Task: estimate the PET-OMat-S (machine-learned potential) result for CeLaH₆ (space group R3̄m).
Answer: formation enthalpy -0.54 eV atom⁻¹

Q: What does PBEsol give for In₃Ag (space group Immm)?
A: The formation enthalpy is 0.04 eV atom⁻¹.

Q: What does PBEsol give for AlScCu₂O₄ (space group P6̄m2) (-1.5% biaxial strain parallel to (112̄0))?
A: The energy relative to the unstrained structure is 6.497 meV atom⁻¹ and the mean in-plane stress (negative in compression) is -6.017 GPa.

Q: What does PBE give for PtIrGeSi (space group Pm) (-0.5% biaxial strain parallel to (010))?
A: The cell volume per atom is 15.6 A^3/atom.